Computed values

We ran HISS on oxygen vacancy near the SiO<sub>2</sub>/GaN(1-100) interface (0.7 Å into the amorphous SiO2 from interface 1, total charge 0, reaction: the O vacancy + H2 → 2 H on its cations) (remark: one path at one site in one model; an end point may not be fully relaxed; not checked against measurements) and found that its apparent activation energy relative to the separated neutral site and gas-phase H<sub>2</sub> is 2.19 eV. When a regular Si-O bond near the interface of nitrided SiO2 on Si0.75Ge0.25(110) strained to Si (0.0 Å into the amorphous SiO2 from interface 1, total charge 0, reaction: among the atoms of Si-O + H2, a step that breaks H-H and forms Si-H and O-H) is calculated with r2SCAN+rVV10 (remark: one path at one site in one model; a more direct path may be much lower; not checked against measurements), the apparent activation energy relative to the separated neutral site and gas-phase H<sub>2</sub> is 2.17 eV. We ran r2SCAN meta-GGA on an O-vacancy defect close to the Al<sub>2</sub>O<sub>3</sub>-on-InAs(001) interface (InAs termination: In) (0.4 Å into the amorphous Al2O3 from interface 1, the upper cation-terminated (001) face of InAs against Al2O3, total charge 0, reaction: the O vacancy + H2 → 2 H on its cations) (remark: one path at one site in one model; the H2 is bound to the site; an end point may not be fully relaxed; may include a change elsewhere in the stack; not checked against measurements) and found that its apparent activation energy relative to the separated neutral site and gas-phase H<sub>2</sub> is 0.50 eV and its final-state energy relative to the isolated neutral site and gas-phase H<sub>2</sub> is -0.41 eV. When an O vacancy defect near the interface of an amorphous SiO<sub>2</sub> film with a β-Ga<sub>2</sub>O<sub>3</sub>(-201) substrate (6.1 Å into the β-Ga2O3 from interface 1, total charge 0, reaction: the O vacancy + H2 → 2 H on its cations) is calculated with r2SCAN meta-GGA (remark: one path at one site in one model; the H2 is bound to the site; not checked against measurements), the apparent activation energy relative to the separated neutral site and gas-phase H<sub>2</sub> is 2.23 eV and the final-state energy relative to the isolated neutral site and gas-phase H<sub>2</sub> is 0.60 eV.